First-principles data

Crystal & Method & ΔE vs. initial structure [eV] \\
\hline
Si: silicon with 2 C added and 4 Si removed, in charge state −2, structure 9d3a9b & PBEsol & 0.00 \\